Simulation summary

| crystal | symmetry | case | functional | remark | result |
|---|---|---|---|---|---|
| MoTa2W4 | R-3m, no. 166 | +1.6% [0001] uniaxial strain | BEEF-vdW | - | electronic DOS in a window of about ±0.2 eV centered on the Fermi energy 0.380 states/eV per atom; strain energy Es 3.213 meV per atom; uniaxial normal stress (compression negative) 3.852 GPa |
| Mo2NiRu3 | P3m1, no. 156 | - | GGA-PBEsol | - | electronic DOS in a window of about ±0.2 eV centered on the Fermi energy 1.053 states/eV per atom; Hill shear modulus 122.2 GPa; VRH Young's modulus 321.8 GPa; elastic modulus C11 448.1 GPa; elastic modulus C12 246.8 GPa; elastic modulus C13 180.1 GPa |
| Rb2In2PbSn | P4mm | +5.4% shear strain between [001] and [110] | LDA | doubtful | electronic DOS in a window of about ±0.2 eV centered on the Fermi energy 0.177 states/eV per atom |
| BaP2Ta | R-3m, no. 166 | - | vdW-DF-C09 | - | electronic DOS in a window of about ±0.2 eV centered on the Fermi energy 0.560 states/eV per atom; mean Fermi velocity ⟨vF⟩ 4.299 10⁵ m/s |
| BiCa2Sb2 | Immm, no. 71 | (100)-plane biaxial strain: -1.2% | rMS-RPBEl | - | electronic DOS in a window of about ±0.2 eV centered on the Fermi energy 0.398 states/eV per atom; strain energy Es 1.761 meV per atom; average in-plane stress (tensile positive) -0.737 GPa |
| IrKS2 | R-3m, no. 166 | - | GGA-PBEsol | - | electronic DOS in a window of about ±0.2 eV centered on the Fermi energy 0.230 states/eV per atom; mean Fermi velocity ⟨vF⟩ 2.273 10⁵ m/s |
| zinc(II) selenide (ZnSe) | Fm-3m, no. 225 | - | GGA-PBEsol | - | electronic DOS in a window of about ±0.2 eV centered on the Fermi energy 0.346 states/eV per atom; mean Fermi velocity ⟨vF⟩ 5.021 10⁵ m/s; ΔE relative to the ZB phase 256.8 meV per atom |
| B2Co2Ta | I4/mmm, no. 139 | - | HSE03 | - | electronic DOS in a window of about ±0.2 eV centered on the Fermi energy 0.359 states/eV per atom; Hill shear modulus 214.0 GPa; VRH Young's modulus 525.3 GPa; elastic modulus C11 543.8 GPa; elastic modulus C12 221.1 GPa; elastic modulus C13 194.6 GPa |